Computed values

At the LDA level, the In_{Hf} defect (next to 2 S, 2 Se and 2 Te) in monoclinic Hf2S2SeTe (No. 6) (1 in 8) (remark: doubtful: it includes the strain energy of another functional's geometry) shows a ΔE_sub of 3.31 eV.
According to PET-OMat-S (machine-learned potential), the In_{Mg} defect in tetragonal MgTiZn (No. 129) (1 in 8) has a ΔE_sub of -0.01 eV.
According to PBEsol, the Bi_{Cd} defect (next to 2 S and 2 Se) in tetragonal Cd4S3Se (No. 115) (1 in 16) has a ΔE_sub of 2.08 eV.
At the r2SCAN level, S substituting for B (10-fold site) in Mo5B3 (Fmmm) (1 in 12) shows a ΔE_sub of 0.93 eV.